DFT results

1. an N vacancy with added F near the interface of Si3N4 on the polar faces of Al0.25Ga0.75N, 3.9 Å into the Al0.25Ga0.75N from interface 1, the metal face, (0001), of Al0.25Ga0.75N against Si3N4: HSE06 (remark: one site in one model; this method missed its lab check) transition level above valence band of Al0.25Ga0.75N (+2/0) 2.66 eV